formula	system	functional	remark	final-state (screening) part of the Zn 2p3/2 shift (relative to the substrate's own line) [eV]
hydroxylated wurtzite ZnO(0001) surface with 5.6 OH per nm² in bridge sites	surface Zn atom (bonded to 3 O, and to O of the adsorbate; 1.2 Å below the adsorbate-free surface's top heavy atom) beside the adsorbed product of the step O-H* + Ti(OiPr)4 → O-Ti(OiPr)3* + iPrOH, at a coverage of 0.92/nm²	r²SCAN ΔSCF on r²SCAN+rVV10 geometries	its lab check passed, but had no case like this; the slab has an unscreened polarization field; the product may have lower forms	0.12